## Y3GaO (Cmcm)
r2SCAN results
intermediate-to-maximum principal plasma frequency ratio: 0.43
solar absorptance α<sub>s</sub> (flat surface): 50 %
luminous transmittance in daylight (200 nm film): 0.00 %
−ε<sub>1</sub>/ε<sub>2</sub> at 555 nm: 0.00
R(555 nm): 48 %
absolute reflectance anisotropy between polarizations at 555 nm: 5 points

## hexagonal Hf<sub>4</sub>AlC<sub>2</sub> (P6<sub>3</sub>/mmc, no. 194)
r2SCAN results
intermediate-to-maximum principal plasma frequency ratio: 1
solar absorptance α<sub>s</sub> (flat surface): 47 %
luminous transmittance in daylight (10 nm film): 35 %
−ε<sub>1</sub>/ε<sub>2</sub> at 633 nm: 0.08
R(633 nm): 52 %
absolute reflectance anisotropy between polarizations at 633 nm: 3 points

## monoclinic Hf<sub>2</sub>CoIn (C2/m, no. 12)
r2SCAN results
intermediate-to-maximum principal plasma frequency ratio: 0.57
solar absorptance α<sub>s</sub> (flat surface): 43 %
luminous transmittance in daylight (10 nm film): 27 %
−ε<sub>1</sub>/ε<sub>2</sub> at 633 nm: 0.00
R(633 nm): 53 %
absolute reflectance anisotropy between polarizations at 633 nm: 6 points

## tetragonal Ti<sub>2</sub>NbSn (P4<sub>2</sub>/mmc, no. 131)
r2SCAN results
intermediate-to-maximum principal plasma frequency ratio: 0.96
solar absorptance α<sub>s</sub> (flat surface): 41 %
luminous transmittance in daylight (10 nm film): 24 %
−ε<sub>1</sub>/ε<sub>2</sub> at 633 nm: 0.16
R(633 nm): 58 %
absolute reflectance anisotropy between polarizations at 633 nm: 12 points

## cubic TiTc<sub>2</sub>Sb (Fm-3m, no. 225)
r2SCAN+rVV10 results
intermediate-to-maximum principal plasma frequency ratio: 1
solar absorptance α<sub>s</sub> (flat surface): 50 %
luminous transmittance in daylight (10 nm film): 14 %
−ε<sub>1</sub>/ε<sub>2</sub> at 633 nm: 0.00
R(633 nm): 50 %
absolute reflectance anisotropy between polarizations at 633 nm: 0 points

## rhombohedral Bi<sub>6</sub>NbO<sub>12</sub> (R-3, no. 148)
r2SCAN results
intermediate-to-maximum principal plasma frequency ratio: 1
solar absorptance α<sub>s</sub> (flat surface): 81 %
luminous transmittance in daylight (10 nm film): 88 %
−ε<sub>1</sub>/ε<sub>2</sub> at 633 nm: 0.00
R(633 nm): 16 %
absolute reflectance anisotropy between polarizations at 633 nm: 1 points

## tetragonal La<sub>4</sub>Ni<sub>3</sub>O<sub>10</sub> (I4/mmm, no. 139)
r2SCAN results
intermediate-to-maximum principal plasma frequency ratio: 1
solar absorptance α<sub>s</sub> (flat surface): 75 %
luminous transmittance in daylight (10 nm film): 71 %
−ε<sub>1</sub>/ε<sub>2</sub> at 633 nm: 0.00
R(633 nm): 13 %
absolute reflectance anisotropy between polarizations at 633 nm: 10 points

## monoclinic Mn<sub>5</sub>C<sub>2</sub> (C2/c, no. 15)
r2SCAN+rVV10 results
intermediate-to-maximum principal plasma frequency ratio: 0.90
solar absorptance α<sub>s</sub> (flat surface): 44 %
luminous transmittance in daylight (10 nm film): 22 %
−ε<sub>1</sub>/ε<sub>2</sub> at 1550 nm: 0.00
R(1550 nm): 63 %
absolute reflectance anisotropy between polarizations at 1550 nm: 2 points

## monoclinic Sc<sub>3</sub>AsTe (P2<sub>1</sub>/m, no. 11)
r2SCAN+rVV10 results
intermediate-to-maximum principal plasma frequency ratio: 0.81
solar absorptance α<sub>s</sub> (flat surface): 57 %
luminous transmittance in daylight (10 nm film): 46 %
−ε<sub>1</sub>/ε<sub>2</sub> at 633 nm: 0.00
R(633 nm): 39 %
absolute reflectance anisotropy between polarizations at 633 nm: 10 points

## orthorhombic VFe<sub>2</sub>AlB<sub>4</sub> (Pmmm, no. 47)
r2SCAN results
intermediate-to-maximum principal plasma frequency ratio: 0.88
solar absorptance α<sub>s</sub> (flat surface): 49 %
luminous transmittance in daylight (10 nm film): 20 %
−ε<sub>1</sub>/ε<sub>2</sub> at 532 nm: 0.00
R(532 nm): 52 %
absolute reflectance anisotropy between polarizations at 532 nm: 11 points

## cubic Zr<sub>32</sub>C<sub>31</sub> (Pm-3m, no. 221)
r2SCAN results
intermediate-to-maximum principal plasma frequency ratio: 1
solar absorptance α<sub>s</sub> (flat surface): 52 %
luminous transmittance in daylight (200 nm film): 0.00 %
−ε<sub>1</sub>/ε<sub>2</sub> at 555 nm: 0.00
R(555 nm): 44 %
absolute reflectance anisotropy between polarizations at 555 nm: 0 points

## tetragonal LaMnPN (P4/nmm, no. 129)
r2SCAN results
intermediate-to-maximum principal plasma frequency ratio: 1
solar absorptance α<sub>s</sub> (flat surface): 61 %
luminous transmittance in daylight (10 nm film): 38 %
−ε<sub>1</sub>/ε<sub>2</sub> at 633 nm: 0.00
R(633 nm): 38 %
absolute reflectance anisotropy between polarizations at 633 nm: 4 points

## hexagonal HfBe<sub>2</sub> (P6/mmm, no. 191)
r2SCAN results
intermediate-to-maximum principal plasma frequency ratio: 0.81
solar absorptance α<sub>s</sub> (flat surface): 40 %
luminous transmittance in daylight (200 nm film): 0.00 %
−ε<sub>1</sub>/ε<sub>2</sub> at 555 nm: 0.56
R(555 nm): 56 %
absolute reflectance anisotropy between polarizations at 555 nm: 8 points

## inverse perovskite Ba<sub>3</sub>PbO
r2SCAN+rVV10 results
remark: only rough, in a semimetal
intermediate-to-maximum principal plasma frequency ratio: 1

## tetragonal CaZnBi<sub>2</sub> (P4/nmm, no. 129)
r2SCAN results
intermediate-to-maximum principal plasma frequency ratio: 1
solar absorptance α<sub>s</sub> (flat surface): 45 %
luminous transmittance in daylight (200 nm film): 0.00 %
−ε<sub>1</sub>/ε<sub>2</sub> at 555 nm: 0.00
R(555 nm): 50 %
absolute reflectance anisotropy between polarizations at 555 nm: 5 points

## tetragonal ZrRhCu (P4/nmm, no. 129)
r2SCAN results
intermediate-to-maximum principal plasma frequency ratio: 1
solar absorptance α<sub>s</sub> (flat surface): 46 %
luminous transmittance in daylight (10 nm film): 26 %
−ε<sub>1</sub>/ε<sub>2</sub> at 633 nm: 0.00
R(633 nm): 41 %
absolute reflectance anisotropy between polarizations at 633 nm: 15 points